{"compound": "aminated monoclinic HfO2(001), with 3.8 bridging NH2 and 3.8 bridging OH per nm²", "system": "inhibitor layer of aniline (bound by aniline + NH2* → C6H6N* + NH3), 1.06 nm² cell, 0.9 molecules per nm²", "method": "r2SCAN+rVV10", "remark": "the slab has a lower form", "mean length of the N-Hf bonds to the surface [Å]": 2.28, "mean Bader charge of a molecule's largest adsorbed fragment [e]": -0.64, "change in the cell's dipole moment from the uninhibited surface (positive if its positive end points outward) [e Å]": -0.25}